| formula | space group | case | theory | result |
|---|---|---|---|---|
| double perovskite Ca2MnReO6 | P21/c | - | r²SCAN | computed smallest direct band-gap energy Eg,dir 0.25 eV |
| EuMgRuH6 | F-43m | - | r²SCAN | computed smallest direct band-gap energy Eg,dir 0.15 eV |
| KLu2F7 | Cmmm | - | HSE | computed smallest direct band-gap energy Eg,dir 8.59 eV |
| PbThF6 | P-6m2 | - | HSE | computed smallest direct band-gap energy Eg,dir 6.19 eV; density ρ 7.99 g/cm^3; formation energy ΔEcp relative to the most competing phases 85 meV per atom |
| HgMoO4 | C2/c | - | HSE | computed smallest direct band-gap energy Eg,dir 3.84 eV |
| Li5Ta3S10 | C2/m | no spin | r²SCAN | computed smallest direct band-gap energy Eg,dir 0.13 eV |
| BaPbTi2O6 | I4mm | - | GGA-PBE | computed smallest direct band-gap energy Eg,dir 2.17 eV |
| LiMnCrF6 | R3 | - | r²SCAN | computed smallest direct band-gap energy Eg,dir 3.73 eV |